DFT results

| Crystal | Case | Method | Shortest interfacial I–Ni bond, adsorbate I to surface Ni [Å] | Shortest interfacial I–Si bond, adsorbate I to surface Si [Å] |
|---|---|---|---|---|
| adsorbed atomic I on Si-terminated NiSi<sub>2</sub>(111) precovered with 15.6 × 10¹⁴ Ni atoms/cm² | surface cell area 1.15 nm² | rev-vdW-DF2 | 2.69 | 3.09 |